Simulation summary

1. monoclinic HfO₂ (space group P2₁/c), Si–Ta complex (Si_Hf–Ta_Hf), C1 geometry, q = +1: DFT (r2SCAN) average Si–O bond length over 3 bonds to the defect Si 1.665 Å, net integrated spin magnetization 0 Bohr magnetons